{"formula": "CaHgSn", "case": "(10-10) surface slab, around 8 Å in thickness", "xc": "HSE06 hybrid DFT", "near-Fermi-level density of states (DOS, window half-width ≈ 0.2 eV) [states/eV per atom]": 0.502}
{"formula": "wurtzite InAs", "sg": "P63mc", "case": "Bi substituting for In, 1 in 18", "xc": "optPBE-vdW", "remark": "doubtful: it includes the strain energy of another functional's geometry", "substitution energy [eV]": 1.10}
{"formula": "Pt2GaSi", "sg": "No. 11", "case": "neutral Ga on the Si site (Ga(Si)), 32-atom supercell, referenced to the pure elements", "xc": "DFT (PBEsol)", "formation energy [eV]": 0.33}
{"formula": "HfZr4MoN6", "sg": "No. 6", "case": "neutral Mo on the Zr site (Mo(Zr)) (site 2 of 4), 24-atom supercell, referenced to the pure elements", "xc": "r2SCAN+SOC", "remark": "doubtful: it includes the strain energy of another functional's geometry", "formation energy [eV]": 3.54}